DFT results

β-Si₃N₄, Hf(Si)-Si(N) associate, charge +4, Cs symmetry, local vibrational mode: the 3rd highest of 4 found about its light atoms, mostly of atoms other than the defect's Si, in a phonon gap by RPBE at r²SCAN's lattice (remark: its lab check passed, but had no case like this; further local modes may be missing; may lie within the host's longitudinal optical band) → harmonic vibrational frequency 767 cm-1
zinc-blende GaAs, Clᵢ by DFT-HSE06 (remark: a lower state may be missing; spin-orbit coupling matters here, and is left out; this method missed its lab check) → (1−/1+) CTL above the VBM 1.00 eV, (1−/1+) CTL below the CBM 0.36 eV
HF attack on cluster-modeled low-k organosilicate (Si(CH₃)₃-OSiH₃) in water with Si-O bond rupture, with 3 extra explicit water molecules and 1 M etchant, via an associative route by DLPNO-CCSD(T)/CBS//B3LYP-D4 plus ωB97M-V/SMD solvation (remark: this method missed its lab check; the change with temperature is unreliable) → log10 of the reaction rate per bond in 1/s from the Eyring equation at 80 °C with 1 M etchant -6.6
wz-GaN:Mg,Ti with 16.7% Mg and 16.7% Ti as percentages of all cation sites, fully relaxed, single Ga₃₂Mg₈Ti₈N₄₈ SQS, single domain by r²SCAN+rVV10 → clamped-ion piezoelectric coefficient e33 -0.89 C/m2, internal-relaxation part of the piezoelectric stress coefficient e33 2.04 C/m2, clamped-ion C33 398 GPa
monoclinic HfO₂, Fe(Hf), total magnetization (μB): 4 for q = 0, 5 for q = -1 by DFT-r2SCAN (remark: the spin is unsure; such barriers missed their lab check, and real ones can be far lower) → height of the crossing point above the initial-state minimum in the configuration coordinate diagram, electron capture at q = 0 1.53 eV
W (Im-3m, #229), nitrogen diffusing interstitially by PBEsol on rescaled r²SCAN geometries (remark: the same calculation in r2SCAN missed its lab check on diffusivities) → classical energy barrier to three-dimensional migration (no ZPE) 0.78 eV, 3D diffusion barrier with r2SCAN zero-point correction 0.76 eV
adatom-reconstructed clean Si(111)-2×2, reaction BH3(g) → BH2* + H* (dissociative adsorption; BH2 goes to the Si rest atom and H to the Si adatom) at an adatom and the nearest rest atom (bare Si and bare Si), in-plane supercell area 1.54 nm² by transition-state theory on rev-vdW-DF2//r²SCAN+rVV10 (remark: r2SCAN+rVV10 missed its lab check on barriers) → log10 of the surface reaction rate constant in s⁻¹, starting from the adsorbed state, at 400 °C 7.5, log10 of the surface reaction rate constant in s⁻¹, starting from the adsorbed state, at 600 °C 8.6, log10 of the surface reaction rate constant in s⁻¹, starting from the adsorbed state, at 800 °C 9.3, log10 of the surface reaction rate constant in s⁻¹, starting from the adsorbed state, at 1000 °C 9.8
amorphous InGaZnO_x (In/Ga/Zn molar ratio 1/1/4), O atom (bonded to 2 Ga and 1 Zn; 3.05 Å from the defect) at interstitial H (charge +1; as a hydroxyl; nearest metals Zn at 2.3 Å, Ga at 2.4 Å, Ga at 2.7 Å, Zn at 2.8 Å and Zn at 3.2 Å) by HSE06 on r²SCAN geometries (remark: such values missed their lab check; a learned potential made the glass; includes a lasting rearrangement of the glass) → ¹⁷O quadrupole coupling C_Q (eQV_zz/h) 5.83 MHz
O in-diffusion at θ-CuAl₂(001) (Al termination), 1.4 O/nm², most stable surface site → most stable subsurface site within the top 2.15 Å by BEEF-vdW on rescaled rev-vdW-DF2 geometries (remark: not checked against measurements) → overall ΔE‡ (no ZPE correction) 1.75 eV
3C-SiC (F-43m), Br on C's site, charge +3, no free-carrier scattering, 1e20 defects/cm³ by r²SCAN + T-matrix and Boltzmann transport (remark: this method missed its lab check on dopants that give free carriers; the defect's scattering is probably a little low; may not be converged in the phonon mesh) → κ_L (300 K, defect IFC perturbation only) 302 W m-1 K-1
methylated amorphous SiO2 (a model of SiOCH), with 2.8 Si-CH3 and 1.4 OH per nm², (1-ethyl-1,4-cyclohexadiene)(ethylbenzene)ruthenium adsorbed on a full inhibitor layer of (dimethylamino)trimethylsilane (bound by SiMe3(NMe2) + H* → SiC3H9* + C2H7N; 0.7 per nm²), 1.45 nm² cell by transition-state theory on HSE06-D3(BJ)//r²SCAN+rVV10 (remark: not checked against measurements; crowded by its periodic images; one patch of a glass that a learned potential made; the slab may have a lower form; with estimated vibrations) → Arrhenius parameter E_a of molecular desorption at 250 °C 0.81 eV, log10 of the rate coefficient for molecular desorption in s⁻¹ at 150 °C 9.4, log10 of the rate coefficient for molecular desorption in s⁻¹ at 250 °C 11.3, log10 of the rate coefficient for molecular desorption in s⁻¹ at 350 °C 12.5
(100) germanium with a 2×1 dimer reconstruction and every dimer atom singly H-terminated, etch step (*Ge)2(*GeH)GeH + CF2(g) → (*Ge)(*GeH)GeH-CF2-*Ge (CF2 inserting into the Ge-Ge back bond), A_cell = 1.28 nm² by r²SCAN+rVV10 (remark: not checked against measurements) → pre-reaction adsorption energy (negative = favorable) -0.22 eV, reaction energy from separated reactants to product -1.52 eV
silicon in place of an tantalum atom in amorphous TaN, averaged over the different sites by PBEsol on r²SCAN geometries (remark: not checked against measurements; a learned potential made the glass) → substitution energy with bulk Si and bulk Ta as reference states 1.81 eV
an isolated pair of neutral Ca and Se atoms, lowest electronic state found, classical scattering by the repulsive part of the potential, Se striking Ca at rest, by laboratory energy by scalar-relativistic r²SCAN (remark: not checked against measurements) → S_n(E = 297 eV) 535 eV Å², S_n(E = 891 eV) 945 eV Å², S_n(E = 2970 eV) 1530 eV Å², S_n(E = 8911 eV) 2260 eV Å²
(0001)-oriented α-Al₂O₃ with a hydroxylated surface (15.3 bridging OH sites/nm²), band of the O-H stretch of weakly hydrogen-bonded OH bonded to two Al (the higher in wavenumber of 2 such; 2 modes per cell) at the reacting site after the step O-H* + MoOCl4 → O-MoOCl3* + HCl, 1.4 nm² per periodic cell by DFT-PBEsol (remark: not checked against measurements; the product may have lower forms; rough, from few k-points) → infrared band strength per cell, summed over the two in-plane axes 700 km/mol
(111) crystal plane of beta-phase PbF₂, as a surface, top Pb atom (originally bonded to 7 F) carrying 1 hfac (the surface has 1 F fewer), 1.35 nm² slab cell by r²SCAN+rVV10 → atoms-in-molecules (AIM) Bader charge of Pb 1.61 e, total net charge on the ligands (Bader) -0.90 e, outward movement of the Pb atom -0.06 angstrom, bond length from the Pb atom to its nearest bonded surface atom 2.41 angstrom, number of bonds still linking the Pb atom to the surface 6
t-phase HfO₂ (P42/nmc) with 6.25% Y (cation-site basis) and 1.56% compensating O vacancies (O-site basis), in-plane cell vectors of the polar phase's (001) plane scaled by -3% biaxial strain, own orientation of lowest energy, one special quasi-random Hf₃₀Y₂O₆₃ cell by r²SCAN+rVV10 → mean q_B(Y) 2.25 e, mean q_B(Hf) 2.73 e, mean q_B(O) -1.37 e
BaMgSi (P4/nmm, #129), cell and coordinates from the r²SCAN meta-GGA by DFT-HSE06 (remark: its Fermi surface is small, so slight doping could change this greatly) → ballistic conductance per unit area across the (001) plane 0.0281 ×10¹⁵ S/m², ballistic conductance per unit area across the (100) plane 0.0487 ×10¹⁵ S/m², ballistic conductance per unit area across the (110) plane 0.0460 ×10¹⁵ S/m², ballistic conductance per unit area across the (101) plane 0.0438 ×10¹⁵ S/m², ballistic conductance per unit area across the (111) plane 0.0444 ×10¹⁵ S/m²
amorphous InGaZnO_x (In/Ga/Zn molar ratio 2/1/2), O atom (bonded to 2 In and 2 Zn at 1.92 to 2.20 Å), quenched sample no. 1, free of defects by HSE06 on r²SCAN geometries (remark: such values missed their lab check; a learned potential made the glass) → ¹⁷O quadrupole coupling C_Q (eQV_zz/h) 3.65 MHz
clean (111) surface of platinum, O atom (bonded to 3 Pt of the surface) of the adsorbed product of the step RuO4 → RuO3* + O*, θ = 0.94 nm⁻² by r²SCAN on r²SCAN+rVV10 geometries (remark: the program warned about the relaxation's electronic state; the product may have lower forms) → ground-state q_Bader(O) -0.71 e, final-state Bader charge of O, including the core-hole charge -0.60 e, number of electrons gained by the adsorbate on core-hole formation from Bader analysis, which overestimates the charge transfer 0.91
Zr(NMe2)4 adsorbed on bare anatase TiO2(101), not dissociated, surface concentration 0.52E14 cm-2 by r²SCAN+rVV10 (remark: not checked against measurements; partly dissociated, with a bond stretched by over 18%) → adsorption energy E_ads (negative = exothermic) -3.77 eV
gas-phase silylation SiH2Cl2 + SiH2Cl2 → SiHCl2SiHCl2 + H2 by PBE0-D3(BJ)//ωB97X-D3(BJ) (remark: not checked against measurements) → ΔH‡ (298 K, singlet path, vs. separated reactants) 246.4 kJ mol⁻¹
an isolated pair of neutral He and Pt atoms, lowest electronic state found, relative to the separate atoms by scalar-relativistic LDA (remark: not checked against measurements) → interaction potential at an internuclear distance of 0.1 Å 9524.7 eV, interaction potential at an internuclear distance of 0.125 Å 6491.1 eV, interaction potential at an internuclear distance of 0.15 Å 4619.9 eV, interaction potential at an internuclear distance of 0.2 Å 2554.0 eV, interaction potential at an internuclear distance of 0.25 Å 1557.4 eV, interaction potential at an internuclear distance of 0.3 Å 1021.6 eV
gaseous Hf(CF3)(OMe)3, name: trimethoxo(trifluoromethyl)hafnium by ωB97M-V without VV10//ωB97X-D3(BJ) (remark: not checked against measurements) → mean static electronic polarizability volume α′ 16.2 Å^3
wz-GaN with a cation-site Lu concentration of 8.33%, Ga₄₄Lu₄N₄₈ SQS (one configuration), (0001) film strained biaxially by +3%, homogeneous +P to -P or reverse switching through the layered hexagonal structure by r²SCAN+rVV10 (remark: this method missed its lab check; real films switch at far lower fields) → intrinsic E_c from the steepest slope of the path (forward) 30.8 MV/cm, backward intrinsic coercive field (maximum-slope estimate from the switching path) 30.8 MV/cm
polar orthorhombic (Pca21) ZrO₂ with Sr on 3.12% of the cation sites and compensating vacancies on 1.56% of the O sites, in-plane cell vectors of the polar phase's (001) plane scaled by -2% biaxial strain, own orientation of lowest energy, one special quasi-random Zr₃₁SrO₆₃ cell by DFT (LDA) (remark: not checked against measurements) → energy above the polar Pca2_1 film -24.4 meV per formula unit
ZrTiAs (I4/mmm, #139), cell and coordinates from the r²SCAN meta-GGA by DFT-PBEsol → ⟨v_F⟩ 4.31 ×10⁵ m/s
the reaction Ti(NH2)I2* + H* → Ti(NH2)I* + HI* on N/Ti-terminated TiN(100) by optB88-vdW//rev-vdW-DF2 (remark: this method puts whole depositions too far uphill) → reaction energy at infinite separation of the adsorbed species 1.89 eV
bare Co(0001), tricarbonyl(trimethylenemethane)ruthenium adsorbed on a full inhibitor layer of bis(dimethylamino)dimethylsilane (bound by SiMe2(NMe2)2 → SiC6H17N2* + ½ H2; 0.7 per nm²), 1.47 nm² cell by optB88-vdW//r²SCAN+rVV10 (remark: not checked against measurements) → E_ads of the molecule (negative = bound) -1.90 eV
gaseous BCl2NH2 by ωB97X-D3(BJ) → molecular dipole moment 2.80 D
low-density a-InGaZnO₄ (ρ = 5.53 g/cm³), In atom (bonded to 5 O; 2.48 Å from the defect) at an O vacancy (charge +2; the missing O was bonded to 1 In, 1 Ga and 1 Zn; nearest metals Zn at 2.4 Å, In at 2.5 Å, Ga at 2.7 Å, Zn at 3.0 Å and In at 3.2 Å) by DFT-r2SCAN (remark: such values missed their lab check, which had only other elements; a learned potential made the glass) → ¹¹⁵In quadrupolar coupling constant C_Q -295 MHz, asymmetry parameter of the nuclear quadrupole interaction 0.46
elementary step SiHOC(CH₃)(CHC(CH₃)(O))* → SiOC(CH₃)(CHC(CH₃)(O))* + H* over the Rh(211) slab by r²SCAN+rVV10//rev-vdW-DF2 (remark: not checked against measurements; a bond is so stretched that an adsorbate may be little more than its pieces; the slab's lower magnetic state isn't used) → reaction energy at infinite separation of the adsorbed species -1.13 eV